{"formula": "bare TiN(100) versus amorphous SiO2 with 4.1 OH per nm²", "case": "initial uptake of RuO4 after the inhibitor acetylacetone (enol) (100 Pa; a layer with a one-molecule gap in each cell wherever it stays), precursor at 10 Pa", "xc": "transition-state theory on r²SCAN+rVV10 (no better than guessing on published processes)", "remark": "this method missed its lab check on sticking probabilities; first steps on ideal surfaces, not a film's selectivity; one patch of a glass that a learned potential made; the limits are for a further step that takes 1 s or no time; the slab has a lower form; this approach missed its lab check on selectivity; uptake on TiN(100) is rough", "log₁₀ of uptake rate on TiN(100) over SiO2 (lower limit, 150 °C)": 11.3, "log₁₀ of uptake rate on TiN(100) over SiO2 (lower limit, 250 °C)": 10.0, "log₁₀ of uptake rate on TiN(100) over SiO2 (lower limit, 350 °C)": 9.1, "upper limit of log10 of the uptake rate on TiN(100) over that on SiO2 at 150 °C": 23.4, "upper limit of log10 of the uptake rate on TiN(100) over that on SiO2 at 250 °C": 22.0, "upper limit of log10 of the uptake rate on TiN(100) over that on SiO2 at 350 °C": 21.1}